Computed values

r2SCAN gives helium in an interstitial position in AlRu (space group Pm-3m) (lowest-energy site, He coordinated by 2 Ru and 4 Al) a nearest He–Ru separation of 1.82 Å, a nearest He–Al separation of 2.26 Å and a distance from He to the nearest ideal Ru lattice site of 1.49 Å.